DFT results

According to r²SCAN+rVV10, the ligand transfer F* + SiCl4 → Cl* + SiFCl3, which hands Cl to the added Zr atom (originally bonded to 6 F) on β-phase ZrF4(100) with a single added ZrF4 unit (surface unit cell of 1.54 nm²) has a r(Cl-Zr) at the TS, bond formed of 2.55 Å, a r(Si-F) at the TS, bond formed of 1.78 Å, a silicon-chlorine distance in the transition-state geometry, for the bond that breaks of 2.37 Å, a fluorine-zirconium distance in the transition-state geometry, for the bond that breaks of 2.16 Å and a minimum possible magnitude of the TS imaginary frequency of 68 cm⁻¹.